DFT results

| Crystal | Space group | Theory | Mean atomic volume [Å3/atom] |
|---|---|---|---|
| Y2Zr2N3 | C2/m | r2SCAN meta-GGA | 15.3 |
| BaHf4N6 | Cmcm | r2SCAN meta-GGA | 13.6 |
| CCPSe (CuCrP2Se6) | C2/c | r2SCAN+rVV10 | 22.2 |
| TiGeSi | Cmcm | r2SCAN meta-GGA | 15.2 |